{"compound": "AlHI2* → AlHI* + I* on the Al-terminated Al3Ti(110) surface", "method": "optB88-vdW//rev-vdW-DF2", "remark": "this method puts whole depositions too far uphill", "reaction energy (each species adsorbed separately) [eV]": 0.24}
{"compound": "methylated amorphous SiO2 with 2.8 × 10¹⁴ Si-CH3/cm² and 1.4 × 10¹⁴ OH/cm² (SiOCH model)", "system": "reaction Ru(tmm)(CO)3 → Ru(tmm)(CO)2* + CO (Ru(tmm)(CO)3 = tricarbonyl(trimethylenemethane)ruthenium) at a full inhibitor layer of butyl(dimethylamino)dimethylsilane (bound by SiMe2(nBu)(NMe2) + H* → SiC6H15* + C2H7N; 0.7 per nm²), slab cell with a surface area of 1.45 nm²", "method": "rev-vdW-DF2//r²SCAN+rVV10", "remark": "not checked against measurements; one patch of a glass that a learned potential made; the slab may have a lower form", "reaction energy (from the separated reactants to the adsorbed products) [eV]": 1.45, "reaction energy (from the separated reactants to the separated products) [eV]": 1.64}
{"compound": "amorphous WO3 with 4.1 OH/nm² (model of the native oxide on W)", "system": "reaction O-H* + HfCl4 → O-HfCl3* + HCl at a full inhibitor layer of acetic acid (bound by AcOH + OH* → C2H3O2* + H2O; 3.4 per nm²), slab cell with a surface area of 1.46 nm²", "method": "HSE06-D3(BJ)//r²SCAN+rVV10", "remark": "not checked against measurements; one patch of a glass that a learned potential made", "reaction energy (from the separated reactants to the adsorbed products) [eV]": -0.67, "reaction energy (from the separated reactants to the separated products) [eV]": -0.35}
{"compound": "bare tungsten(110)", "system": "reaction [C3H8N]* + HfCl4 → Cl* + [C3H8N]HfCl3* at a full inhibitor layer of trimethylamine (bound by NMe3 → C3H8N* + ½ H2; 3.4 per nm²), slab cell with a surface area of 1.48 nm²", "method": "optB88-vdW//r²SCAN+rVV10", "remark": "not checked against measurements; a product has no bond to the surface, and might desorb", "reaction energy (from the separated reactants to the adsorbed products) [eV]": -0.84}
{"compound": "decomposition step of surface-bound cyclic C(CH2CH2)CHCHCHCH to cyclic C(CHCH2)CHCHCHCH plus adsorbed H on Mo(110)", "method": "RPBE//rev-vdW-DF2", "remark": "not checked against measurements", "reaction energy (each species adsorbed separately) [eV]": -0.80}
{"compound": "bare ruthenium(0001)", "system": "reaction [C5H5N]* + Ru(tmm)(CO)3 → [C5H5N]Ru(tmm)(CO)2* + CO (Ru(tmm)(CO)3 = tricarbonyl(trimethylenemethane)ruthenium) at a full inhibitor layer of pyridine (bound by pyridine → pyridine*; 2.5 per nm²), slab cell with a surface area of 1.57 nm²", "method": "rev-vdW-DF2//r²SCAN+rVV10", "remark": "not checked against measurements", "reaction energy (from the separated reactants to the adsorbed products) [eV]": 0.61, "reaction energy (from the separated reactants to the separated products) [eV]": 0.74}
{"compound": "dissociation of adsorbed Al(CH3)I2 into Al(CH3)I* and I* on Al-terminated θ-CuAl2(001)", "method": "RPBE//rev-vdW-DF2", "remark": "this method puts whole depositions too far uphill", "reaction energy (each species adsorbed separately) [eV]": 0.06}
{"compound": "otherwise H-covered Si(001)-2×1 with unrebonded SB steps", "system": "reaction GeH2(g) → GeH2* (addition to dangling bonds; the Ge atom bridges the two sites) at two neighbouring atoms of a step's edge (bare Si and bare Si), 4.73 nm² cell", "method": "RPBE//r²SCAN+rVV10", "remark": "not checked against measurements", "reaction energy (from the separated reactants to the product) [eV]": -2.61}
{"compound": "elementary step MoO(HCl)(NH)* → MoO(NH)* + HCl* on the Mo/N termination of β-Mo2N(001)", "method": "rev-vdW-DF2", "remark": "this method puts whole depositions too far uphill", "reaction energy (each species adsorbed separately) [eV]": -0.11}
{"compound": "bilayer-stepped 4H-SiC(000-1), otherwise H-saturated", "system": "reaction F* + H* → HF(g) (recombinative desorption) at an atom of a step's edge and a top atom bonded to it (Si-F and C-H), lateral cell area of 2.62 nm²", "method": "rev-vdW-DF2//r²SCAN+rVV10", "remark": "not checked against measurements", "reaction energy (to the separated products) [eV]": 4.16, "reaction energy (to the adsorbed products, before desorption) [eV]": 3.85, "desorption energy of the gaseous product [eV]": 0.31}
{"compound": "TiSi(210) surface reaction SiHCl2* → SiCl2* + H* (Si-terminated slab, cell edges b < c < a)", "method": "rev-vdW-DF2", "remark": "not checked against measurements", "reaction energy (each species adsorbed separately) [eV]": 0.12}
{"compound": "conversion of the ring species cyclo[C(CCH)CCHCHCH]* to cyclo[C(CC)CCHCHCH]* with release of H* onto Al/Ni-terminated NiAl(110)", "method": "optB88-vdW//rev-vdW-DF2", "remark": "not checked against measurements", "reaction energy (each species adsorbed separately) [eV]": 0.25}